Crystal & Case & Theory & Remark & Result \\
\hline
Br-substituted 2H-MoTe$_2$ (P63/mmc, 2.08% of Te replaced, N_Br = 5.4×10²⁰ cm⁻³) & bulk, supercell with neutral dopants, fixed undoped r2SCAN+rVV10 lattice, Wyckoff site symmetry m, spin-orbit coupling omitted & r2SCAN on r2SCAN+rVV10 geometries & not checked against measurements; another form is close in energy, and other methods may prefer it & K conduction valley energy referenced to the CBM in the undoped host 0.139 eV; Δ(E_K − E$_{CBM}$) of the conduction valley at K on doping -0.005 eV; K valley depth below the valence band maximum (undoped host) 0.071 eV; doping-induced change in the energy separation between the valence band maximum and the valence valley at K -0.012 eV \\
I-substituted 2H-MoTe$_2$ (P63/mmc, 2.08% of Te replaced, N_I = 5.4×10²⁰ cm⁻³) & layered crystal in bulk form, neutral dopant superlattice, r2SCAN+rVV10 cell parameters of the undoped host, SOC excluded & LAK on r2SCAN+rVV10 geometries & not checked against measurements & K conduction valley energy referenced to the CBM in the undoped host 0.172 eV; Δ(E_K − E$_{CBM}$) of the conduction valley at K on doping 0.026 eV; K valley depth below the valence band maximum (undoped host) 0.025 eV; doping-induced change in the energy separation between the valence band maximum and the valence valley at K -0.007 eV \\
Ti-substituted 2H-MoS$_2$ (P63/mmc, 2% of Mo replaced, N_Ti = 3.7×10²⁰ cm⁻³) & layered crystal in bulk form, neutral dopant superlattice, r2SCAN+rVV10 cell parameters of the undoped host, SOC excluded & LAK on r2SCAN+rVV10 geometries & not checked against measurements; its carriers just fill a band of the ordered array, and might be free in a random alloy & K conduction valley energy referenced to the CBM in the undoped host 0.038 eV; Δ(E_K − E$_{CBM}$) of the conduction valley at K on doping -0.001 eV \\
Se-substituted 2H-MoS$_2$ (P63/mmc, 2.08% of S replaced, N_Se = 7.7×10²⁰ cm⁻³) & layered crystal in bulk form, neutral dopant superlattice, r2SCAN+rVV10 cell parameters of the undoped host, SOC excluded & LAK on r2SCAN+rVV10 geometries & not checked against measurements & K conduction valley energy referenced to the CBM in the undoped host 0.039 eV; Δ(E_K − E$_{CBM}$) of the conduction valley at K on doping 0.021 eV \\
Os-substituted 2H-MoS$_2$ (P63/mmc, 4.17% of Mo replaced, N_Os = 7.7×10²⁰ cm⁻³) & no SOC, bulk layered, periodic neutral dopants at the undoped r2SCAN+rVV10 lattice constants, mm2 site & LAK on r2SCAN+rVV10 geometries & not checked against measurements & K conduction valley energy referenced to the CBM in the undoped host 0.039 eV; Δ(E_K − E$_{CBM}$) of the conduction valley at K on doping 0.006 eV \\
Re-substituted 2H-MoTe$_2$ (P63/mmc, 3.12% of Mo replaced, N_Re = 4.1×10²⁰ cm⁻³) & no SOC, bulk layered, periodic neutral dopants at the undoped r2SCAN+rVV10 lattice constants, mm2 site & LAK on r2SCAN+rVV10 geometries & not checked against measurements; another form is close in energy, and other methods may prefer it & K conduction valley energy referenced to the CBM in the undoped host 0.171 eV; Δ(E_K − E$_{CBM}$) of the conduction valley at K on doping -0.008 eV; K valley depth below the valence band maximum (undoped host) 0.025 eV; doping-induced change in the energy separation between the valence band maximum and the valence valley at K 0.000 eV \\
S-substituted 2H-MoTe$_2$ (P63/mmc, 1% of Te replaced, N_S = 2.6×10²⁰ cm⁻³) & layered crystal in bulk form, neutral dopant superlattice, r2SCAN+rVV10 cell parameters of the undoped host, SOC excluded & TASK on r2SCAN+rVV10 geometries & not checked against measurements & K conduction valley energy referenced to the CBM in the undoped host 0.026 eV; Δ(E_K − E$_{CBM}$) of the conduction valley at K on doping -0.018 eV; K valley depth below the valence band maximum (undoped host) 0.038 eV; doping-induced change in the energy separation between the valence band maximum and the valence valley at K 0.015 eV \\
Fe-substituted 2H-MoS$_2$ (P63/mmc, 4.17% of Mo replaced, N_Fe = 7.7×10²⁰ cm⁻³) & no SOC, bulk layered, periodic neutral dopants at the undoped r2SCAN+rVV10 lattice constants, mm2 site & LAK on r2SCAN+rVV10 geometries & not checked against measurements; another form is close in energy, and other methods may prefer it & K conduction valley energy referenced to the CBM in the undoped host 0.040 eV; Δ(E_K − E$_{CBM}$) of the conduction valley at K on doping -0.034 eV \\